Calculated properties

[HSE06@PBE] ordered ZnSe0.5Te0.5 [P2]: calculated bandgap energy = 1.28 eV [lab value: ZnSe0.5Te0.5 (alloy, F-43m): band gap 2.3 eV]
[HSE06@PBE] ZnIn2Se4 [I-4], +1% biaxial strain in the (001) plane: calculated bandgap energy = 1.71 eV [lab value: unstrained ZnIn2Se4 (defect chalcopyrite, I-4): band gap 1.82 eV (photoelectric)]
[DFT-PBEsol] Ni3Ag3Al2 [Pmm2], +2% biaxial strain in the (001) plane, other dimensions held: calculated bandgap energy = 0.00 eV
[DFT-PBEsol] CeTi2Sn2Sb [P4mm]: calculated bandgap energy = 0.00 eV